First-principles data

V2NbTa2C5(001) (Immm), 23.0 Å film | DFT-PBEsol | mean nearest-neighbour (NN) spacing 2.138 Å | vertical distance between the film's topmost and bottommost nuclei 21.40 Å | closest atom–atom distance 2.051 Å
Co2PtAl(100) (I4/mmm), 7.3 Å film | DFT-PBEsol | mean nearest-neighbour (NN) spacing 2.478 Å | vertical distance between the film's topmost and bottommost nuclei 5.482 Å | closest atom–atom distance 2.428 Å
W2MoGe2Si4(010) (Imm2), 9.8 Å film | DFT-PBE | mean nearest-neighbour (NN) spacing 2.584 Å | vertical distance between the film's topmost and bottommost nuclei 8.394 Å | closest atom–atom distance 2.513 Å
TaVO5 (P21/m), (010) surface, 5.6 Å film | DFT-PBEsol | mean nearest-neighbour (NN) spacing 1.774 Å | vertical distance between the film's topmost and bottommost nuclei 5.489 Å | closest atom–atom distance 1.579 Å
CrNbSeS3, free-standing 2D crystal | DFT-PBEsol | mean nearest-neighbour (NN) spacing 2.375 Å | vertical distance between the top and bottom atoms 3.072 Å | unit-cell parameter a 3.329 Å | lattice parameter b 5.627 Å | Se–neighbour distance averaged over the 3 closest atoms 2.521 Å | S–neighbour distance averaged over the 3 closest atoms 2.396 Å
Mo3Al(010) (Immm), 6.6 Å film | DFT-PBEsol | mean nearest-neighbour (NN) spacing 2.621 Å | vertical distance between the film's topmost and bottommost nuclei 4.411 Å | closest atom–atom distance 2.572 Å
HfTaNbC3(100) (Imm2), 9.5 Å film | DFT-r2SCAN | mean nearest-neighbour (NN) spacing 2.160 Å | vertical distance between the film's topmost and bottommost nuclei 7.973 Å | closest atom–atom distance 2.072 Å
RuPdGe2(100) (P2_1), 4.9 Å film | DFT-PBE | mean nearest-neighbour (NN) spacing 2.500 Å | vertical distance between the film's topmost and bottommost nuclei 3.018 Å | closest atom–atom distance 2.500 Å